First-principles data

epsilon-FeSi (P213)
functional: PBEsol+DMFT
largest lasting moment of a d shell in the paramagnet: 0.288 μB
largest instantaneous moment of a d shell: 1.604 μB

A15 Nb3Al (Pm-3n, cubic)
functional: PBEsol+DMFT
largest lasting moment of a d shell in the paramagnet: 0.187 μB
largest instantaneous moment of a d shell: 1.744 μB

FeBiO4 (Cmmm, orthorhombic), neutral iron vacancy defect (Vac_Fe), 24 atoms per supercell
functional: PBEsol+DMFT
largest lasting moment of a d shell in the paramagnet: 4.619 μB
largest instantaneous moment of a d shell: 4.660 μB

Fe3Sn (P6_3/mmc, hexagonal), (10-10)-oriented surface, 4.6 Å thick film
functional: PBEsol+DMFT
largest lasting moment of a d shell in the paramagnet: 2.159 μB
largest instantaneous moment of a d shell: 2.535 μB